tetragonal CuGe2PtSr in I-4m2, (100) face, film thickness 6.4 Å by HISS => calculated bandgap 0.00 eV
monoclinic Ir3Ni5Si8 in Cm by r²SCAN => near-Fermi-level density of states (DOS, window half-width ≈ 0.4 eV) 0.215 states/eV per atom
CsCl-type rubidium hydride, V_H (q = 0), supercell of 32 atoms, under rubidium-rich conditions by PBEsol => ΔEf 0.77 eV
rhombohedral CuFeSb in R3m, (11-20) face, film thickness 8.1 Å by SOGGA => WF 4.43 eV
trigonal C2CsPtRb in P3m1, (11-20) face, film thickness 8.2 Å by HLE17 => calculated minimum direct band gap 1.511 eV
monoclinic AuO in C2/c, V_O (q = 0), supercell of 32 atoms, under oxygen-rich conditions by HSE06 (remark: doubtful: it includes the strain energy of another functional's geometry) => ΔEf 1.50 eV
monoclinic S3Sc6Se2 in C2/m, (010) face, film thickness 5.5 Å by PBEsol => WF 3.51 eV
cubic AlCo2Ta in Fm-3m, Mn_Al, sublattice concentration 1/8 by PBEsol => near-Fermi-level density of states (DOS, window half-width ≈ 0.4 eV) 0.566 states/eV per atom, spin polarization around the Fermi energy -0.92 %, M_tot per cell 19.7 μ_B, highest spin magnetic moment among all atomic sites 3.351 μ_B
monoclinic Cs3Cu2P2Rb in Pm, V_Rb (q = 0), 32-atom supercell by mBEEF => calculated width of the largest electronic gap close to EF 1.325 eV, calculated energy gap between occupied and unoccupied states 0.000 eV
orthorhombic Au2Mg3Zn2 in Cmmm, (100) face, film thickness 10.1 Å by HSE06 => WF 4.09 eV
Cd4Hg2S3Te3 in Cm by HSE06 => formation energy per atom -0.47 eV per atom
hexagonal GaNZr2 in P6_3/mmc, Ga_i (q = 0), 32-atom cell, chemical potentials of the pure elements by vdW-DF (remark: doubtful: it includes the strain energy of another functional's geometry) => ΔEf 1.04 eV